[GGA-PBEsol] Mo substituting for Si at the asymmetric 60° grain boundary (-9 3 4)/(-5 -1 20) in C11b MoSi2, lowest-energy configuration found, 6.63 antisites/nm² (remark: not checked against measurements; a lower structure may exist): segregation energy from a substitutional site in bulk MoSi2 (negative if bound) (mean per antisite atom) = -3.27 eV